Computed values

According to RPBE, the (30-31)[1-210] symmetric tilt grain boundary in hcp Ti (remark: the same calculation in r2SCAN missed its lab check; may depend on the cell's size) has a GB energy of 0.589 J/m^2.